DFT results

Task: estimate the vdW-DF2 result for the (001) surface of TaRhP in Pnma (14.3 Å film).
Answer: density of states within about 0.2 eV of the Fermi level 0.708 states/eV per atom

Q: What does DFT (r2SCAN) give for the (110) full-Heusler TiFe2Si surface (9.9 Å thick film)?
A: The work function is 4.4 eV.

Task: estimate the DFT (r2SCAN) result for a neutral Ni-on-Si antisite in ordered PtNiGe0.5Si0.5 in P4mm, no. 99 (relative to the pure elements, supercell of 24 atoms).
Answer: defect formation energy 2.5 eV

Task: estimate the vdW-DF result for a neutral vacancy on the O sublattice (site 1 of 3) in V3O7 (trivanadium heptoxide) in Pmmn, no. 59 (40-atom supercell).
Answer: theoretical widest gap near the Fermi level 1.563 eV and theoretical gap between filled and empty levels 0.000 eV

Q: What does DFT (r2SCAN) give for Nb4ZnSnC2 in P-6m2, no. 187?
A: The density of states within about 0.4 eV of the Fermi level is 0.480 states/eV per atom.

Q: What does r²SCAN+SOC give for TiTaW14 in Cmmm?
A: The density of states within about 0.4 eV of the Fermi level is 0.373 states/eV per atom.

Q: What does DFT-PBEsol give for InGa4P5 in R3m?
A: The mean electron mass is 0.13 m_e.

Q: What does hybrid DFT (HSE06) give for the (11-20) YGaN2 surface in P3m1, no. 156 (5.3 Å thick film)?
A: The ionization energy is 4.3 eV.

Q: What does EAM (force field) give for Pd4Au5 in Immm?
A: The shear modulus (Hill average) is 35.69 GPa, the Young's modulus (Hill average) is 100.3 GPa, the Poisson's ratio (Hill average) is 0.405, the longitudinal speed of sound in a polycrystal is 3.704 km/s, the transverse speed of sound in a polycrystal is 1.480 km/s and the elastic Debye temperature is 198.2 K.

Task: estimate the vdW-DF2 result for the (111) Ba2OsH6 surface in Fm-3m, no. 225 (13.8 Å thick film).
Answer: surface energy 0.5 J/m2

Task: estimate the DFT (r2SCAN) result for the (100) EuGa2Al2 surface in I4/mmm, no. 139 (6.3 Å thick film).
Answer: net moment 1.5 μB/atom

Task: estimate the hybrid DFT (HSE06) result for the (11-20) surface of BaIr2PdGa4 in R-3m (6.4 Å film) (remark: doubtful).
Answer: density of states within about 0.2 eV of the Fermi level 0.424 states/eV per atom